Simulation summary

- amorphous SrTiO3, reaction Ti-O + NH3 → Ti-NH2 + H-O of one molecule with one Ti-O bond, at one 1.78 Å bond picked as typical, with the attacked Ti bonded to 4 O, and the leaving O to 1 Ti and 3 Sr at angles of 99°, 108° and 133° to the bond, in the product: r²SCAN+rVV10 (remark: a learned potential made the glass; other bonds change too; the attacked bond doesn't fully break) partial charge of the attacked titanium from Bader analysis 2.17 e, atoms-in-molecules (AIM) net charge of the leaving oxygen -1.37 e, atoms-in-molecules (AIM) net charge of the molecule's nitrogen -1.46 e, Bader charge on the transferred H atom 0.61 e